Simulation summary

r2SCAN-D4//ωB97X-D3(BJ) run on electron-attachment-induced fragmentation of vapor-phase RhClBr into RhCl⁻ and neutral Br (remark: not checked against measurements) finished: thermodynamic threshold energy at 0 K = 1.35 eV
ωB97M-V//ωB97X-D3(BJ) run on dissociative electron attachment to gas-phase Ir(O2CH)2 forming O2CH⁻ and Ir(O2CH) (remark: not checked against measurements; a ground state's spin is unsure) finished: thermodynamic threshold energy at 0 K = 1.55 eV
r2SCAN-D4//ωB97X-D3(BJ) run on dissociative electron ionisation of an isolated CFCl molecule into CCl⁺, atomic fluorine and 2 outgoing electrons finished: thermodynamic threshold energy at 0 K = 14.03 eV
PBE0-D3(BJ)//ωB97X-D3(BJ) run on gas-phase ion-pair formation e⁻ + SnMeF → SnMe⁺ + F⁻ + e⁻ (remark: not checked against measurements) finished: thermodynamic threshold energy at 0 K = 8.51 eV
r2SCAN-D4//ωB97X-D3(BJ) run on gas-phase dissociative ionization e⁻ + CF3COMe → CF3 + CH3CO⁺ + 2 e⁻, parent molecule: 1,1,1-trifluoroacetone finished: thermodynamic threshold energy at 0 K = 10.38 eV
PBE0-D3(BJ)//ωB97X-D3(BJ) run on the gas-phase ion-pair formation e⁻ + YF2 → YF⁺ + F⁻ + e⁻ (remark: not checked against measurements) finished: thermodynamic threshold energy at 0 K = 9.62 eV
ωB97M-V//ωB97X-D3(BJ) run on loss of O⁻ from MoO2Cl on gas-phase electron attachment to leave neutral MoOCl (remark: not checked against measurements; unsure, as CCSD(T) disagrees) finished: thermodynamic threshold energy at 0 K = 4.58 eV
ωB97M-V//ωB97X-D3(BJ) run on gas-phase ion-pair formation e⁻ + PCl2(NHMe) → PCl2⁻ + NHMe⁺ (rearranged) + e⁻ (remark: not checked against measurements) finished: thermodynamic threshold energy at 0 K = 7.68 eV
ωB97M-V//ωB97X-D3(BJ) run on gas-phase dissociative electron attachment e⁻ + PdCp(OH) → Pd(OH)⁻ + Cp (remark: not checked against measurements; a ground state's spin is unsure) finished: thermodynamic threshold energy at 0 K = 0.87 eV
PBE0-D3(BJ)//ωB97X-D3(BJ) run on gas-phase dissociative ionization e⁻ + GaMe2(NiPr2) → GaMe2 + NiPr2⁺ (rearranged) + 2 e⁻ (remark: not checked against measurements) finished: thermodynamic threshold energy at 0 K = 8.35 eV
r2SCAN-D4//ωB97X-D3(BJ) run on gas-phase dissociative ionization e⁻ + PMe2(iPr) → PMe(iPr)⁺ + CH3 + 2 e⁻ (remark: not checked against measurements) finished: thermodynamic threshold energy at 0 K = 10.24 eV
PBE0-D3(BJ)//ωB97X-D3(BJ) run on gas-phase dissociative ionization e⁻ + CuH(hfac) → CuH⁺ + hfac + 2 e⁻, hfac: hexafluoroacetylacetonato (remark: not checked against measurements) finished: thermodynamic threshold energy at 0 K = 12.21 eV
r2SCAN-D4//ωB97X-D3(BJ) run on gas-phase dissociative ionization e⁻ + W(OMe) → W⁺ + OCH3 + 2 e⁻ (remark: not checked against measurements; a ground state's spin is unsure) finished: thermodynamic threshold energy at 0 K = 11.41 eV
B2GP-PLYP-D3(BJ)//ωB97X-D3(BJ) run on gas-phase dissociative ionization e⁻ + Hf(OMe)4(CO) → Hf(OMe)4 + CO⁺ + 2 e⁻ (remark: not checked against measurements) finished: thermodynamic threshold energy at 0 K = 14.14 eV
r2SCAN-D4//ωB97X-D3(BJ) run on the gas-phase dissociative ionization e⁻ + MgCp(SH) → Mg(SH)⁺ + Cp + 2 e⁻ (remark: not checked against measurements) finished: thermodynamic threshold energy at 0 K = 10.80 eV
ωB97M-V//ωB97X-D3(BJ) run on electron-attachment-induced fragmentation of vapor-phase ReOCl3 into ReOCl2⁻ and neutral Cl (remark: not checked against measurements) finished: thermodynamic threshold energy at 0 K = 1.05 eV
B2GP-PLYP-D3(BJ)//ωB97X-D3(BJ) run on dissociative electron ionisation of an isolated AlBrI2 molecule into AlBrI⁺, atomic iodine and 2 outgoing electrons (remark: not checked against measurements) finished: thermodynamic threshold energy at 0 K = 10.66 eV
PBE0-D3(BJ)//ωB97X-D3(BJ) run on gas-phase ion-pair formation e⁻ + Ni(CO)2(SMe2) → Ni(CO)2⁻ + Me2S⁺ + e⁻ (remark: not checked against measurements; the double hybrid and the other functionals disagree) finished: thermodynamic threshold energy at 0 K = 8.94 eV
ωB97M-V//ωB97X-D3(BJ) run on the gas-phase dissociative ionization e⁻ + TeH(CF3) → Te(CF3) + H⁺ + 2 e⁻ (remark: not checked against measurements) finished: thermodynamic threshold energy at 0 K = 16.17 eV
CCSD(T)//ωB97X-D3(BJ) run on the gas-phase dissociative electron attachment e⁻ + SnH2(thf) → SnH2⁻ + THF, thf: tetrahydrofuran (remark: not checked against measurements) finished: thermodynamic threshold energy at 0 K = -0.43 eV
r2SCAN-D4//ωB97X-D3(BJ) run on gas-phase dissociative ionization e⁻ + CoCp(CO)(NH3) → CoCp(NH3)⁺ + CO + 2 e⁻ (remark: not checked against measurements; a ground state's spin is unsure) finished: thermodynamic threshold energy at 0 K = 7.49 eV
PBE0-D3(BJ)//ωB97X-D3(BJ) run on gas-phase Co(CO)3⁺ production via e⁻ + Co(CO)4 → Co(CO)3⁺ + CO + 2e⁻ (remark: not checked against measurements) finished: thermodynamic threshold energy at 0 K = 8.47 eV
r2SCAN-D4//ωB97X-D3(BJ) run on gas-phase dissociative ionization e⁻ + BHMe → BMe + H⁺ + 2 e⁻ (remark: not checked against measurements) finished: thermodynamic threshold energy at 0 K = 17.08 eV
ωB97M-V//ωB97X-D3(BJ) run on gas-phase ion-pair formation e⁻ + MoCl(PMe3)2 → MoCl(PMe3)⁻ + PMe3⁺ + e⁻ (remark: not checked against measurements) finished: thermodynamic threshold energy at 0 K = 8.24 eV
CCSD(T)//ωB97X-D3(BJ) run on gas-phase dissociative ionization e⁻ + AlH2(OtBu) → AlH(OtBu) + H⁺ + 2 e⁻ (remark: not checked against measurements) finished: thermodynamic threshold energy at 0 K = 17.20 eV
ωB97M-V//ωB97X-D3(BJ) run on gas-phase dissociative electron attachment e⁻ + WCl5(PMe3) → WCl4(PMe3) + Cl⁻ (remark: not checked against measurements) finished: thermodynamic threshold energy at 0 K = -1.04 eV
B2GP-PLYP-D3(BJ)//ωB97X-D3(BJ) run on gas-phase ion-pair formation e⁻ + Co(CO)(NO)(OH2) → Co(NO)(OH2)⁻ (as loosely held pieces) + CO⁺ + e⁻ (remark: not checked against measurements) finished: thermodynamic threshold energy at 0 K = 15.02 eV
PBE0-D3(BJ)//ωB97X-D3(BJ) run on gas-phase MoCl2⁺ production via e⁻ + MoCl2(OH) → MoCl2⁺ + OH + 2e⁻ (remark: not checked against measurements) finished: thermodynamic threshold energy at 0 K = 12.82 eV
PBE0-D3(BJ)//ωB97X-D3(BJ) run on gas-phase dissociative ionization e⁻ + nPrCOOH → CH3CH2CH2CO⁺ + OH + 2 e⁻, parent molecule: butyric acid finished: thermodynamic threshold energy at 0 K = 11.30 eV
r2SCAN-D4//ωB97X-D3(BJ) run on the gas-phase ion-pair formation e⁻ + AlCl(NEtMe) → AlCl⁻ + NEtMe⁺ (rearranged) + e⁻ (remark: not checked against measurements) finished: thermodynamic threshold energy at 0 K = 7.04 eV
ωB97M-V//ωB97X-D3(BJ) run on the gas-phase dissociative electron attachment e⁻ + LaH2(NH2) → LaH(NH2) + H⁻ (remark: not checked against measurements) finished: thermodynamic threshold energy at 0 K = 2.28 eV
r2SCAN-D4//ωB97X-D3(BJ) run on gas-phase dissociative ionization e⁻ + GeMeCl2 → GeMeCl⁺ + Cl + 2 e⁻ (remark: not checked against measurements) finished: thermodynamic threshold energy at 0 K = 11.46 eV